Computed values

PBEsol gives Zn2Na2S3 (P21/c, #14) a volume per atom of 21 Å³ per atom.